## Si2C (#227), (001) slab, 8.1-Å-thick slab
PET-OMAD-S (machine-learned potential) results
surface energy: 0.9 J/m2

## ScAlIn2O6 (Cm)
DFT (PBEsol) results
conduction-band effective mass: 0.30 m_0

## GeSi2N4 (P21/m), neutral N vacancy (site 3 of 4), 28-atom cell
DFT (PBEsol) results
mean outward relaxation of the nearest neighbours around the defect: -0.110 Å
maximum host-atom displacement Δr_max: 0.231 Å

## CsKTl2O2 (#2)
DFT (PBEsol) results
ΔE_f: -1.0 eV per atom

## Ti3CN2 (P-3m1), (10-10) surface, 5.2 Å film
DFT (r2SCAN) results
remark: doubtful: it includes the strain energy of another functional's geometry
surface energy: 3.2 J/m2

## orthorhombic MgGeN2 (Pna21), (100) surface, 13.9 Å film
DFT (PBE) results
mean NN distance: 1.891 Å
z_max − z_min of the slab's atomic positions: 12.22 Å
minimum nearest-neighbour distance: 1.769 Å

## Cu3AlIn2O6 (#12), (010) slab, 14.2-Å-thick slab
MACE-MPA-0 (machine-learned potential) results
surface energy: 1.0 J/m2

## TaTe4 (#124), (100) slab, 19.9-Å-thick slab
DFT (r2SCAN) results
vacuum work function: 4.8 eV